| compound | space group | system | functional | result |
|---|---|---|---|---|
| NaAlSSe (11-20) surface | R3m, rhombohedral | film 9.0 angstroms in thickness | PET-OMAD-S (machine-learned potential) | surface formation energy 0.51 J m-2 |
| AgBiAsI (11-20) surface | P3m1, trigonal | film 8.5 angstroms in thickness | PBE | electron affinity χ 4.53 eV |